formula, space group, system, functional, remark, result
Re2S2TeSe, Imm2, 1/1 SL, rSCAN, -, electronic density of states near the Fermi level (within about 0.4 eV) 0.147 states/eV per atom
CdZn5Se3S3, R3, 2/2 SL, PET-OMAD-S (machine-learned potential), -, E_form -0.71 eV atom⁻¹
Sc2Ag2Cu2InGa, P-4m2, 2/2 SL, hybrid DFT (HSE06), -, calculated VBM–CBM gap 0.00 eV
Nb2NiPt, Pmm2, 1/1 SL, DFT (r2SCAN), -, E_form -0.38 eV atom⁻¹
CoCu2Ni2, I4mm, -, hybrid DFT (HSE06), -, magnetic moment 0.63 μB/atom
Sc4Cu2ZnAl, R-3m, -, hybrid DFT (HSE06), -, electronic density of states near the Fermi level (within about 0.4 eV) 0.542 states/eV per atom
ScRh2NiC, P4/mmm, -, AM05, -, calculated VBM–CBM gap 0.00 eV
Ca2SiGeO6, Fm-3m, 1 + 1 superlattice, SCAN, doubtful, directional harmonic mean hole mass ⟨1/mh*⟩⁻¹ 0.907 m0
ordered In0.5Ga0.5Se, -, "2D sheet, bilayer, one layer rotated by 180°, Se at the hollow site", DFT-LDA, -, interlayer binding energy Eb of the two sheets 0.158 J/m²
TaTiIr10, Pmmm, 1/1 SL, DFT-LDA, doubtful: it includes the strain energy of another functional's geometry, E_form -0.43 eV atom⁻¹
LaAg2AlIn, I4mm, 1/1 SL, DFT (r2SCAN), -, E_form -0.39 eV atom⁻¹
Y2CSe, R3m, -, DFT (PBEsol), -, calculated VBM–CBM gap 0.21 eV